First-principles data

Task: estimate the HSE06 result for the (01-12) surface of delafossite CuAlO2 [No. 166] (O termination above CuAl, from the bulk band edges).
Answer: ionisation energy 5.76 eV

Q: What does HSE06 give for the (001) surface of Ba3AlAs3 [Cmce] (ending in Ba over 2 Ba, from the bulk band edges)?
A: The ionisation energy is 3.14 eV.

Q: What does r2SCAN+rVV10 give for the (010) surface of Mg2CdSe3 [No. 9] (MgCdSe2 termination above Mg2Se2, from the bulk band edges)?
A: The ionisation energy is 6.50 eV.

Q: What does HSE06 give for the (10-10) surface of SrGa12O19 [No. 194] (Sr (out of SrGa6O2) termination above O, a half layer of O, Ga6O2 (out of SrGa6O2) and 2 O, from the bulk band edges)?
A: The ionisation energy is 7.59 eV.

Q: What does HSE06 give for the (100) surface of elpasolite Rb2NaYF6 (a half layer of Rb2F2 termination above NaYF4, from the bulk band edges)?
A: The ionisation energy is 8.49 eV.

Task: estimate the r2SCAN result for the (103) surface of BaMn2As2 [No. 139] (Mn termination above As, from the bulk band edges).
Answer: ionisation energy 3.64 eV

Q: What does r2SCAN+rVV10 give for the (001) surface of In2Te5(II) [C2/c] (ending in Te over Te and In, from the bulk band edges)?
A: The ionisation energy is 5.10 eV.

Task: estimate the HSE06 result for the (10-1) surface of ordered GeTe0.75S0.25 [No. 13] (Ge4Te3S termination above Ge4Te3S, from the bulk band edges).
Answer: ionisation energy 4.27 eV